Calculated properties

| compound | symmetry | theory | remark | calculated band-gap energy [eV] |
|---|---|---|---|---|
| CdMnIn2F6 | Fm-3m | OFR2 | not the ground state | 0.96 |